SevenNet-l3i5 (machine-learned potential) predicts that Sc3SnO2 (space group P63/mmc) has a minimum optical phonon frequency ω_min at the Γ point (imaginary modes negative) of 55.04 cm-1.
PET-OMat-S (machine-learned potential) gives GeNi₃Si₂ (space group Pmm2) (remark: doubtful) a minimum optical phonon frequency ω_min at the Γ point (imaginary modes negative) of 75.56 cm-1.
MACE-MPA-0 (machine-learned potential) predicts that AlSbSc₂ (space group Cmcm) has a minimum optical phonon frequency ω_min at the Γ point (imaginary modes negative) of 55.19 cm-1.
vdW-DF-cx predicts that TlNa2Bi (space group Pmmn) has a minimum optical phonon frequency ω_min at the Γ point (imaginary modes negative) of 25.11 cm-1.
r2SCAN+D3(BJ) gives C₆H₇NO₃ (space group P2₁/m) (3 GPa) a minimum optical phonon frequency ω_min at the Γ point (imaginary modes negative) of 33.47 cm-1.
GFN1-xTB (tight binding) gives Ge₉Si₂Sn (space group P4̄m2) a minimum optical phonon frequency ω_min at the Γ point (imaginary modes negative) of 34.30 cm-1.
MACE-MPA-0 (machine-learned potential) predicts that Ag₂MnSb₂Se₆ (space group C2/m) has a minimum optical phonon frequency ω_min at the Γ point (imaginary modes negative) of 38.82 cm-1.
Stillinger-Weber (force field) gives CdZnSe2 (space group P3m1) a minimum optical phonon frequency ω_min at the Γ point (imaginary modes negative) of 73.71 cm-1.
DFT (r2SCAN) predicts that Au2Pb3 (space group P63/mmc) has a minimum optical phonon frequency ω_min at the Γ point (imaginary modes negative) of 20.93 cm-1.
PET-OMat-S (machine-learned potential) gives Ag₃Sr (space group R3̄m) a minimum optical phonon frequency ω_min at the Γ point (imaginary modes negative) of 38.04 cm-1.
MACE-MPA-0 (machine-learned potential) gives Co₅MnP (space group P4/mmm) a minimum optical phonon frequency ω_min at the Γ point (imaginary modes negative) of 146.8 cm-1.
DFT-PBEsol predicts that Au₉MnTi₂ (space group P4/mmm) has a minimum optical phonon frequency ω_min at the Γ point (imaginary modes negative) of 28.18 cm-1.
DFT-PBEsol gives GeMn₄Nb₂Si (space group P4/mmm) a minimum optical phonon frequency ω_min at the Γ point (imaginary modes negative) of 152.2 cm-1.
PET-OMAD-S (machine-learned potential) predicts that In3B2As5 (space group Imm2) has a minimum optical phonon frequency ω_min at the Γ point (imaginary modes negative) of 42.19 cm-1.
rVV10 gives C₁₄H₄I₆N₄ (space group P1̄) a minimum optical phonon frequency ω_min at the Γ point (imaginary modes negative) of 23.33 cm-1.
MACE-MPA-0 (machine-learned potential) gives Au₆Mn₅ (space group Immm) (remark: not the ground state) a minimum optical phonon frequency ω_min at the Γ point (imaginary modes negative) of 45.21 cm-1.
SevenNet-l3i5+D3(BJ) (machine-learned potential) predicts that cadmium aluminate (space group P2₁/m) has a minimum optical phonon frequency ω_min at the Γ point (imaginary modes negative) of 57.39 cm-1.
DFT-PBEsol gives Cs₂Se₄U (space group I4/mmm) a minimum optical phonon frequency ω_min at the Γ point (imaginary modes negative) of 43.15 cm-1.
PET-OMat-S (machine-learned potential) gives Ca₄Sn₂Zn (space group R3̄m) a minimum optical phonon frequency ω_min at the Γ point (imaginary modes negative) of 66.24 cm-1.
EAM (force field) gives CoAgCu3 (space group R3m) a minimum optical phonon frequency ω_min at the Γ point (imaginary modes negative) of 42.90 cm-1.
MACE-MPA-0 (machine-learned potential) predicts that Fe₄HfZr (space group P3̄m1) has a minimum optical phonon frequency ω_min at the Γ point (imaginary modes negative) of 77.46 cm-1.
PET-OMat-S (machine-learned potential) predicts that Hf2TiCr3C2 (space group P3m1) has a minimum optical phonon frequency ω_min at the Γ point (imaginary modes negative) of 16.36 cm-1.
PET-OMat-S (machine-learned potential) gives Cd₂Fe₃Ti (space group P4/mmm) a minimum optical phonon frequency ω_min at the Γ point (imaginary modes negative) of 82.16 cm-1.
DFT-PBEsol gives a sheet of PtS₆Sn₂ a minimum optical phonon frequency ω_min at the Γ point (imaginary modes negative) of 57.25 cm-1.
DFT-PBEsol predicts that Li6WO6 (space group R-3) (on the lattice of Li6UO6) (remark: doubtful) has a minimum optical phonon frequency ω_min at the Γ point (imaginary modes negative) of 31.92 cm-1.
DFT-PBEsol predicts that potarite (PdHg) (space group P4/mmm) (+1.5% shear strain between [100] and [001]) has a minimum optical phonon frequency ω_min at the Γ point (imaginary modes negative) of 124.7 cm-1.
Stillinger-Weber (force field) predicts that Cd₃Hg₂S₆Zn (space group P3m1) has a minimum optical phonon frequency ω_min at the Γ point (imaginary modes negative) of 35.08 cm-1.
rVV10 gives C₁₀H₂F₄O₂S (space group P1̄) a minimum optical phonon frequency ω_min at the Γ point (imaginary modes negative) of 48.09 cm-1.
PET-OMAD-S (machine-learned potential) predicts that Mo6SnPb (space group Pm-3) has a minimum optical phonon frequency ω_min at the Γ point (imaginary modes negative) of 96.47 cm-1.
PET-OMAD-S (machine-learned potential) gives Al₂AsGa₆P₂Sb₅ (space group Cm) a minimum optical phonon frequency ω_min at the Γ point (imaginary modes negative) of 41.81 cm-1.
DFT (r2SCAN) predicts that Mg₆O₈Ti (space group Fm3̄m) ([001] axis strained uniaxially by +2%) has a minimum optical phonon frequency ω_min at the Γ point (imaginary modes negative) of 182.5 cm-1.
DFT-PBEsol predicts that weberite-type La₃NbO₇ (space group Pnma) ((100) plane strained biaxially by +2.4%) has a minimum optical phonon frequency ω_min at the Γ point (imaginary modes negative) of 55.16 cm-1, an ε∞ (isotropic average) of 4.985 and an orientationally averaged refractive index in the long-wavelength limit of 2.233.